Calculated properties

compound & symmetry & functional & shear modulus [GPa] & tensile modulus [GPa] & experiment \\
\hline
orthorhombic CeO₅V₂ & No. 63 & DFT-r2SCAN & 74 & 191 & - \\
rock salt MgO & - & r²SCAN+U+rVV10 & 138 & 326 & shear modulus = 131 GPa (periclase, 298 K, isotropic aggregate (VRH)), Young's modulus = 320 GPa (cubic) \\
V3BO6 & Pnma & DFT-r2SCAN & 110 & 280 & - \\
monoclinic C₂FeN₂S₂ & No. 12 & DFT-r2SCAN & 11 & 27 & - \\
monoclinic PS₂ & No. 4 & r²SCAN+rVV10 & 9 & 23 & - \\
orthorhombic GeScSi & No. 63 & DFT-r2SCAN & 68 & 162 & - \\
tetragonal Ba₃O₇Ru & No. 127 & DFT-r2SCAN & 33 & 87 & - \\
Ba2ZnAs2 & Ibam & r²SCAN+rVV10 & 22 & 57 & - \\